Q: What does DFT (r2SCAN) give for RbAg₃Au₂ in Cmcm, #63?
A: The bulk resistivity at room temperature is 14 μΩ-cm.

Q: What does Boltzmann equation in r²SCAN+U, with Na's mass set to 39.1 give for sodium cuprate(III) (NaCuO₂) in C2/m, #12 (temperature: 300, mass of: Na, mass: 39.1)?
A: The Tr(κph)/3 at room temperature from the phonon Boltzmann equation at the r2SCAN+U level, with one atomic species assigned a different mass is 15.09 W/m·K, the largest eigenvalue of the κl tensor at room temperature (Peierls–Boltzmann equation, r2SCAN+U, mass of one species rescaled) is 31.51 W/m·K, the smallest principal value of the lattice thermal conductivity tensor at room temperature from the Boltzmann transport equation with r²SCAN+U and a modified mass for one element is 4.97 W/m·K, the lattice thermal conductivity anisotropy ratio κ_max/κ_min at room temperature (BTE, r2SCAN+U, one element's mass changed) is 6.34, the average isotopically pure lattice thermal conductivity at room temperature (BTE, r2SCAN+U, atomic mass of one element modified) is 15.21 W/m·K and the r2SCAN+U BTE mode-averaged phonon linewidth normalized by frequency at room temperature with mass substitution on one element is 1.92 %.

Q: What does hybrid DFT (HSE06) give for Zr₃O₃N₂ in Cmcm, #63?
A: The magnetization M is 0.0 μB/atom.

Task: estimate the r²SCAN+rVV10 result for YZnAsO in R3̄m, #166.
Answer: magnetization M 0.0 μB/atom

Q: What does DFT (r2SCAN) give for Ba₃Hf₄Ta₄O₂₁ in P3c1, #158?
A: The magnetization M is 0.0 μB/atom.

Task: estimate the r²SCAN+rVV10 result for a (112̄1) slab of C40 tantalum disilicide.
Answer: work function φ 4.5 eV
In experiments on TaSi2 (P6222), the work function is 4.71 eV (298 K).

Q: What does DFT (r2SCAN) give for a (001) slab of KAgZn₂As₂Se₆ in I222, #23 (remark: may be polar)?
A: The surface energy is 0.4 J/m^2.

Task: estimate the DFT (r2SCAN) result for NaBa₄Sc₂B₈O₁₈ICl₂ in P4₂nm, #102.
Answer: modulus of elasticity in shear 26 GPa and E 66 GPa

Q: What does perturbation theory (r²SCAN) give for Sn3As4 in P-43m (temperature: 900, bands: hse06, carriers: holes, doping: 19)?
A: The AMSET input high-frequency relative permittivity is 15.2.

Task: estimate the DFT (r2SCAN) result for B2AsP in P-4m2.
Answer: formation energy per atom -0.3 eV/atom

Task: estimate the DFT (r2SCAN) result for Zr₄Mo in C2/m, #12.
Answer: magnetization M 0.0 μB/atom

Q: What does DFT (r2SCAN) give for Zr₄MoN₂ in I4/mmm, #139?
A: The average volume per atom is 16 Å^3/atom.

Q: What does hybrid DFT (HSE06) give for ZnBe₄Te₄S in R3m, #160?
A: The magnetization M is 0.0 μB/atom.

Task: estimate the r²SCANh result for AcGaO₃ in R3̄c, #167.
Answer: ε∞ 4.31, frequency of the lowest Γ-point optical mode 48 cm⁻¹ and maximum zone-center phonon frequency with LO-TO splitting 733 cm⁻¹

Q: What does HSE06 with spin-orbit coupling give for CsMgBi in P2₁3, #198?
A: The HSE06 direct–fundamental gap difference including SOC is 0.26 eV and the Eg(HSE06) − Eg(HSE06+SOC) is 0.43 eV.

Task: estimate the DFT (r2SCAN) result for the (01-12) surface of PtAu4 in R-3m.
Answer: surface energy 1.0 J/m^2

Task: estimate the DFT (r2SCAN) result for NiPdSi₂ in Pmc2₁, #26.
Answer: average volume per atom 13 Å^3/atom

Q: What does DFT (PBEsol) give for Ti₄Ta₁₁ in C2/m, #12?
A: The formation energy per atom is 0.0 eV/atom.

Q: What does DFT (r2SCAN) give for a (100) slab of CaPt₆O₈ in Pm3̄, #200?
A: The surface energy is 1.7 J/m^2.

Q: What does r²SCAN+U give for Y2CrTaO7 in Imma?
A: The modulus of elasticity in shear is 111 GPa and the E is 280 GPa.

Task: estimate the DFT (r2SCAN) result for NbZnSi in Cmcm, #63.
Answer: formation energy per atom -0.3 eV/atom

Task: estimate the DFT (r2SCAN) result for BaSiI in I4̄, #82.
Answer: modulus of elasticity in shear 7 GPa and E 18 GPa

Q: What does r²SCAN+DMFT at 600 K with no U on the anions, paramagnetic, from the conductivity under 0.5 eV give for TiTaO₄ in Cmmm, #65 (double counting: following, bands: r2scan, kelvin: 600, wavelength: 5000)?
A: The DMFT plasma frequency from the optical conductivity below 0.5 eV is 3.00 eV.

Task: estimate the DFT (r2SCAN) result for the (011) surface of AgO in P2/c.
Answer: surface energy 0.7 J/m^2

Q: What does r²SCAN+U give for LiNi₃AlO₈ in R3̄m, #166?
A: The average volume per atom is 9 Å^3/atom.

Q: What does DFT (r2SCAN) give for alpha-dysprosium disilicate?
A: The B0 is 141 GPa.

Q: What does Boltzmann equation in r²SCAN give for PaTa2B3O12 in C2/c (temperature: 300)?
A: The isotropic average of the lattice thermal conductivity at room temperature at the r2SCAN level is 14.5 W/m·K, the lowest principal lattice thermal conductivity at room temperature from the phonon Boltzmann equation with r2SCAN force constants is 12.31 W/m·K, the ratio of largest to smallest principal lattice thermal conductivity at room temperature from the phonon Boltzmann equation at the r²SCAN level is 1.37, the mean fractional phonon linewidth at room temperature from r²SCAN Boltzmann transport calculations is 0.88 % and the relative coherence contribution to the lattice thermal conductivity at room temperature (BTE, r2SCAN) is 3.67 %.

Q: What does r²SCAN+rVV10 give for PbIn₂O₄ in Pnma, #62?
A: The modulus of elasticity in shear is 59 GPa and the E is 157 GPa.

Q: What does DFT (r2SCAN) give for the (01-15) surface of NaTaO3 in R3c?
A: The surface energy is 1.3 J/m^2.

Task: estimate the DFT (r2SCAN) result for HfCuSn in P6₃mc, #186.
Answer: average volume per atom 18 Å^3/atom

Task: estimate the a learned potential, quasi-harmonic to first order, on a structure that the potential relaxed and DFT didn't result for osmium monosilicide (OsSi) in P2₁3, #198.
Answer: linear thermal expansion coefficient αc at room temperature calculated with a machine learning interatomic potential 4.7 ppm/K

Task: estimate the r²SCAN+rVV10 result for a (0001) slab of Ba₄Pd₃Cu₃ in R3m, #160.
Answer: surface energy 0.3 J/m^2